{"formula": "the first intermediate in the aqueous cleavage of the Ga-P bond of Ga(OH)2(H2O)-PH2 (a cluster model of GaP) by H3PO4", "case": "4 further explicit waters, etchant at 1 mol/L, a path on which the metal first binds the new group; at this point: with the bond whole and a new group other than water on the metal", "xc": "ωB97M-V/SMD//B3LYP-D4", "WBI of the Ga–P bond to the leaving group": 0.97, "IAO net charge q(Ga) of the central atom [e]": 1.10, "IAO charge q(P) of the leaving atom [e]": -0.20}